Computed values

baddeleyite-type hafnium(IV) oxide, Mg<sub>Hf</sub> center, charge +1, 1 unpaired electron by DFT-PBEsol (remark: rough, as a distortion around the defect is nearly unstable) → Mg–O stretching force constant for the nearest O atom 5.9 eV/Å², Mg–O stretching force constant for the 2nd to 3rd nearest O atoms 2.9 eV/Å², spring constant along the line from magnesium to the 4th closest oxygen atom 1.9 eV/Å², spring constant along the line from magnesium to the 5th closest oxygen atom 0.5 eV/Å², spring constant along the line from magnesium to the 6th closest oxygen atom -0.2 eV/Å², spring constant along the line from magnesium to the 7th closest oxygen atom 0.7 eV/Å²